DFT results

PBEsol run on Ge4Sn2S4TeSe (space group Cm) finished: shortest distance from Ge to its first shell of neighbours = 2.588 Å, longest distance from Ge to its first shell of neighbours = 2.922 Å